Crystal	Symmetry	System	Functional	Remark	Result
Pd0.25Al0.75F3	R-3c, no. 167	chemically disordered alloy	r2SCAN	-	formation energy -3.23 eV per atom
VIrGe(110) slab	F-43m, no. 216	outermost layer VIrGe, subsurface VIrGe, from the bulk band edges	HSE06	-	electron affinity 3.52 eV
CaP4O11	Cmce, no. 64	Y_Ca, at the allowed chemical potentials that minimize its formation energy	r2SCAN with HSE06 band edges	further charges may be stable	formation energy with Fermi level at valence band top (charge +1) -3.27 eV
SrMn2Sb2	P-3m1, no. 164	neutral V_Sr, Sr-rich limit	r2SCAN+rVV10	-	formation energy 3.52 eV